{"compound": "orthorhombic FeCo3Ni12", "space_group": "Amm2, orthorhombic", "method": "HSE06 hybrid DFT", "remark": "doubtful: it includes the strain energy of another functional's geometry", "enthalpy of mixing ΔH_mix from the I4/mmm end members CoNi3 and FeNi3 [meV/atom]": -3.692}